Simulation summary

a-Ga-Zn-O (cation ratio Ga:Zn = 1:5), Zn atom (bonded to 4 O; 2.81 Å from the defect) at an O vacancy (charge 0; the missing O was bonded to 4 Zn; nearest metals Zn at 1.5 Å, Zn at 1.7 Å, Zn at 2.0 Å, Zn at 2.1 Å and Zn at 2.8 Å)
functional: r2SCAN
remark: not checked against measurements; a learned potential made the glass; with the core hole its sign may differ
initial-state Zn 1s binding-energy shift (relative to its element's mean in the defect-free film): 0.31 eV
initial-state Zn 1s binding-energy shift (relative to the same atom without the defect): 0.15 eV

In-Ga-Zn oxide (amorphous, 1:2:1 metal atomic ratio), Zn atom (neighbours O at 1.92, 1.96 and 1.99 Å; H at 1.69 Å; nearest metal Ga at 2.91 Å; 1.69 Å from the defect) at an O vacancy holding one H (charge -1; as H on metal; the missing O was bonded to 1 Ga and 3 Zn; nearest metals Zn at 1.7 Å, Zn at 1.8 Å, Zn at 2.3 Å, Ga at 2.8 Å and In at 3.5 Å)
functional: r2SCAN
remark: not checked against measurements; a learned potential made the glass; metals trap two of the electrons, and in HSE06 such forms are almost never as stable as charge +1; without the cell's charged background, about 0.2 eV higher per unit of positive charge; with the core hole its sign may differ
initial-state Zn 1s binding-energy shift (relative to its element's mean in the defect-free film): 0.60 eV
initial-state Zn 1s binding-energy shift (relative to the same atom without the defect): 0.84 eV

a-In-Zn-O (cation ratio In:Zn = 1:3), Zn atom (bonded to 3 O; to 4 O without the defect; 1.78 Å from the defect) at an O vacancy (charge 0; the missing O was bonded to 1 In and 3 Zn; nearest metals Zn at 1.8 Å, Zn at 1.8 Å, Zn at 1.8 Å, In at 2.2 Å and Zn at 3.1 Å)
functional: r2SCAN
remark: not checked against measurements; a learned potential made the glass; includes a lasting rearrangement of the glass; with the core hole its sign may differ
initial-state Zn 1s binding-energy shift (relative to its element's mean in the defect-free film): 0.58 eV
initial-state Zn 1s binding-energy shift (relative to the same atom without the defect): 0.72 eV

In-Ga-Zn oxide (amorphous, 4:2:3 metal atomic ratio), Zn atom (bonded to 4 O; to 5 O without the defect; 2.47 Å from the defect) at interstitial H (charge -1; as H on metal; nearest metals In at 1.8 Å, In at 2.1 Å, Zn at 2.5 Å, Ga at 2.5 Å and Zn at 3.2 Å)
functional: r2SCAN
remark: not checked against measurements; a learned potential made the glass; usually not the lowest form at this charge; without the cell's charged background, about 0.2 eV higher per unit of positive charge; with the core hole its sign may differ
initial-state Zn 1s binding-energy shift (relative to its element's mean in the defect-free film): 0.14 eV
initial-state Zn 1s binding-energy shift (relative to the same atom without the defect): 0.21 eV

amorphous InGaZnO4 of low density (5.53 g/cm³), Zn atom (neighbours O at 1.92, 1.99, 2.02 and 2.22 Å; nearest metal In at 2.95 Å), defect-free, quenched sample 2
functional: r2SCAN
remark: not checked against measurements; a learned potential made the glass
initial-state Zn 1s binding-energy shift (relative to its element's mean in the defect-free film): -0.05 eV

In-Ga-Zn oxide (amorphous, 1:3:6 metal atomic ratio), Zn atom (neighbours O at 1.91, 1.96 and 2.01 Å; H at 1.71 Å; nearest metal Zn at 2.89 Å; 1.71 Å from the defect) at interstitial H (charge -1; as H on metal; nearest metals Zn at 1.7 Å, In at 1.8 Å, In at 2.7 Å, Zn at 3.3 Å and In at 3.4 Å)
functional: r2SCAN
remark: not checked against measurements; a learned potential made the glass; usually not the lowest form at this charge; without the cell's charged background, about 0.2 eV higher per unit of positive charge; with the core hole its sign may differ
initial-state Zn 1s binding-energy shift (relative to its element's mean in the defect-free film): 0.23 eV
initial-state Zn 1s binding-energy shift (relative to the same atom without the defect): 0.00 eV

a-Ga-Zn-O (cation ratio Ga:Zn = 1:2), Zn atom (bonded to 4 O; 3.49 Å from the defect) at an O vacancy (charge 0; the missing O was bonded to 2 Ga and 1 Zn; nearest metals Ga at 1.6 Å, Ga at 1.6 Å, Zn at 2.9 Å, Zn at 3.4 Å and Zn at 3.4 Å)
functional: r2SCAN
remark: not checked against measurements; a learned potential made the glass; includes a lasting rearrangement of the glass; with the core hole its sign may differ
initial-state Zn 1s binding-energy shift (relative to its element's mean in the defect-free film): 0.10 eV
initial-state Zn 1s binding-energy shift (relative to the same atom without the defect): -0.20 eV

In-Ga-Zn oxide (amorphous, 1:1:2 metal atomic ratio), Zn atom (bonded to 5 O; 2.61 Å from the defect) at interstitial H (charge -1; as a hydroxyl; nearest metals In at 2.5 Å, In at 2.6 Å, Zn at 2.6 Å, Zn at 2.8 Å and In at 2.9 Å)
functional: r2SCAN
remark: not checked against measurements; a learned potential made the glass; metals trap two of the electrons, and in HSE06 such forms are almost never as stable as charge +1; without the cell's charged background, about 0.2 eV higher per unit of positive charge; with the core hole its sign may differ
initial-state Zn 1s binding-energy shift (relative to its element's mean in the defect-free film): -0.62 eV
initial-state Zn 1s binding-energy shift (relative to the same atom without the defect): -0.22 eV

In-Ga-Zn oxide (amorphous, 1:1:4 metal atomic ratio), Zn atom (bonded to 4 O; 2.76 Å from the defect) at interstitial H (charge -1; as a hydroxyl; nearest metals In at 2.5 Å, Zn at 2.7 Å, Zn at 2.7 Å, Zn at 2.7 Å and Zn at 2.7 Å)
functional: r2SCAN
remark: not checked against measurements; a learned potential made the glass; metals trap two of the electrons, and in HSE06 such forms are almost never as stable as charge +1; includes a lasting rearrangement of the glass; without the cell's charged background, about 0.2 eV higher per unit of positive charge; with the core hole its sign may differ
initial-state Zn 1s binding-energy shift (relative to its element's mean in the defect-free film): -0.20 eV
initial-state Zn 1s binding-energy shift (relative to the same atom without the defect): -0.47 eV

In-Ga-Zn oxide (amorphous, 2:1:2 metal atomic ratio), Zn atom (bonded to 4 O; 2.72 Å from the defect) at interstitial H (charge -1; as a hydroxyl; nearest metals In at 2.6 Å, In at 2.6 Å, Zn at 2.7 Å, Zn at 2.8 Å and Zn at 3.0 Å)
functional: r2SCAN
remark: not checked against measurements; a learned potential made the glass; it may ionize in a larger cell; metals trap two of the electrons, and in HSE06 such forms are almost never as stable as charge +1; includes a lasting rearrangement of the glass; without the cell's charged background, about 0.2 eV higher per unit of positive charge; with the core hole its sign may differ
initial-state Zn 1s binding-energy shift (relative to its element's mean in the defect-free film): -0.32 eV
initial-state Zn 1s binding-energy shift (relative to the same atom without the defect): 0.14 eV

In-Ga-Zn oxide (amorphous, 4:1:1 metal atomic ratio), Zn atom (bonded to 4 O; to 5 O without the defect; 2.53 Å from the defect) at an O vacancy (charge 0; the missing O was bonded to 1 In, 1 Ga and 2 Zn; nearest metals Ga at 1.6 Å, In at 1.7 Å, Zn at 2.4 Å, Zn at 2.5 Å and Zn at 3.5 Å)
functional: r2SCAN
remark: not checked against measurements; a learned potential made the glass; with the core hole its sign may differ
initial-state Zn 1s binding-energy shift (relative to its element's mean in the defect-free film): 0.52 eV
initial-state Zn 1s binding-energy shift (relative to the same atom without the defect): 0.22 eV

In-Ga-Zn oxide (amorphous, 3:1:2 metal atomic ratio), Zn atom (bonded to 4 O; 2.54 Å from the defect) at interstitial H (charge +1; as a hydroxyl; nearest metals Zn at 2.5 Å, In at 2.7 Å, Ga at 2.8 Å, Ga at 3.0 Å and In at 3.1 Å)
functional: r2SCAN
remark: not checked against measurements; a learned potential made the glass; the structure isn't a minimum in HSE06; without the cell's charged background, about 0.2 eV higher per unit of positive charge; with the core hole its sign may differ
initial-state Zn 1s binding-energy shift (relative to its element's mean in the defect-free film): 0.46 eV
initial-state Zn 1s binding-energy shift (relative to the same atom without the defect): 0.35 eV

In-Ga-Zn oxide (amorphous, 5:1:6 metal atomic ratio), Zn atom (bonded to 4 O; to 5 O without the defect; 2.61 Å from the defect) at an O vacancy (charge +2; the missing O was bonded to 2 In and 2 Zn; nearest metals In at 2.5 Å, Zn at 2.6 Å, Zn at 2.6 Å, Zn at 2.6 Å and In at 2.7 Å)
functional: r2SCAN
remark: not checked against measurements; a learned potential made the glass; without the cell's charged background, about 0.2 eV higher per unit of positive charge; with the core hole its sign may differ
initial-state Zn 1s binding-energy shift (relative to its element's mean in the defect-free film): 0.60 eV
initial-state Zn 1s binding-energy shift (relative to the same atom without the defect): 0.50 eV

a-In-Zn-O (cation ratio In:Zn = 1:5), Zn atom (bonded to 4 O; 3.32 Å from the defect) at an O vacancy holding one H (charge +1; as H on metal; the missing O was bonded to 1 In and 4 Zn; nearest metals Zn at 1.8 Å, Zn at 2.2 Å, In at 2.2 Å, Zn at 2.6 Å and Zn at 2.7 Å)
functional: r2SCAN
remark: not checked against measurements; a learned potential made the glass; without the cell's charged background, about 0.2 eV higher per unit of positive charge; with the core hole its sign may differ
initial-state Zn 1s binding-energy shift (relative to its element's mean in the defect-free film): -0.10 eV
initial-state Zn 1s binding-energy shift (relative to the same atom without the defect): -0.12 eV

a-In-Zn-O (cation ratio In:Zn = 1:2), Zn atom (bonded to 5 O; 2.85 Å from the defect) at an O vacancy holding one H (charge -1; as H on metal; the missing O was bonded to 4 In; nearest metals In at 1.9 Å, In at 2.2 Å, In at 2.3 Å, In at 2.7 Å and Zn at 2.9 Å)
functional: r2SCAN
remark: not checked against measurements; a learned potential made the glass; it may ionize in a larger cell; metals trap two of the electrons, and in HSE06 such forms are almost never as stable as charge +1; without the cell's charged background, about 0.2 eV higher per unit of positive charge; with the core hole its sign may differ
initial-state Zn 1s binding-energy shift (relative to its element's mean in the defect-free film): -0.12 eV
initial-state Zn 1s binding-energy shift (relative to the same atom without the defect): 0.01 eV

a-Ga-Zn-O (cation ratio Ga:Zn = 2:1), Zn atom (bonded to 4 O; 3.64 Å from the defect) at an O vacancy (charge +2; the missing O was bonded to 3 Ga; nearest metals Ga at 2.4 Å, Ga at 2.5 Å, Ga at 2.6 Å, Ga at 2.8 Å and Zn at 3.0 Å)
functional: r2SCAN
remark: not checked against measurements; a learned potential made the glass; includes a lasting rearrangement of the glass; without the cell's charged background, about 0.2 eV higher per unit of positive charge; with the core hole its sign may differ
initial-state Zn 1s binding-energy shift (relative to its element's mean in the defect-free film): 0.34 eV
initial-state Zn 1s binding-energy shift (relative to the same atom without the defect): -0.12 eV

In-Ga-Zn oxide (amorphous, 2:1:3 metal atomic ratio), Zn atom (bonded to 5 O; 3.02 Å from the defect) at an O vacancy holding one H (charge +1; as H on metal; the missing O was bonded to 1 In and 2 Zn; nearest metals Zn at 2.0 Å, Zn at 2.2 Å, In at 2.5 Å, Zn at 3.0 Å and In at 3.1 Å)
functional: r2SCAN
remark: not checked against measurements; a learned potential made the glass; without the cell's charged background, about 0.2 eV higher per unit of positive charge; with the core hole its sign may differ
initial-state Zn 1s binding-energy shift (relative to its element's mean in the defect-free film): -0.79 eV
initial-state Zn 1s binding-energy shift (relative to the same atom without the defect): 0.04 eV

In-Ga-Zn oxide (amorphous, 1:3:2 metal atomic ratio), Zn atom (bonded to 4 O; 3.85 Å from the defect) at an O vacancy (charge +2; the missing O was bonded to 1 In, 1 Ga and 2 Zn; nearest metals In at 2.4 Å, Zn at 2.5 Å, Zn at 2.8 Å, Ga at 3.0 Å and Ga at 3.3 Å)
functional: r2SCAN
remark: not checked against measurements; a learned potential made the glass; without the cell's charged background, about 0.2 eV higher per unit of positive charge; with the core hole its sign may differ
initial-state Zn 1s binding-energy shift (relative to its element's mean in the defect-free film): 0.22 eV
initial-state Zn 1s binding-energy shift (relative to the same atom without the defect): 0.08 eV

amorphous In-Ga-Zn oxide (In:Ga:Zn = 5:1:3), Zn atom (bonded to 4 O; 2.39 Å from the defect) at interstitial H (charge +1; as a hydroxyl; nearest metals Zn at 2.4 Å, In at 2.6 Å, Ga at 2.6 Å, In at 2.8 Å and In at 3.1 Å)
functional: r2SCAN
remark: not checked against measurements; a learned potential made the glass; without the cell's charged background, about 0.2 eV higher per unit of positive charge; with the core hole its sign may differ
initial-state Zn 1s binding-energy shift (relative to its element's mean in the defect-free film): 0.35 eV
initial-state Zn 1s binding-energy shift (relative to the same atom without the defect): 0.04 eV